At the PBE0-1/3 level, the Nb(In) defect in WZ indium arsenide (1 in every 18 substituted) shows a theoretical gap between filled and empty levels of 1.587 eV and a largest spin moment on one atom of 1.418 μB.

At the CAM-B3LYP level, the Co(Si) defect in gamma-magnesium orthosilicate (1 in every 8 substituted) shows a theoretical gap between filled and empty levels of 6.217 eV, a net spin moment of the cell of 5 μB and a largest spin moment on one atom of 3.279 μB.

At the HSE06 level, the Va(Al)[0] defect (site 1 of 5) in GaAl5N4P2 [No. 156] (cell size N_atoms = 36) shows a theoretical gap between filled and empty levels of 0.000 eV, a net spin moment of the cell of 1 μB and a largest spin moment on one atom of 0.252 μB.

At the PBEsol level, the Ga(In)[0] defect (site 1 of 3) in In3Ga4As7 [No. 1] (cell size N_atoms = 28) shows a theoretical gap between filled and empty levels of 0.000 eV.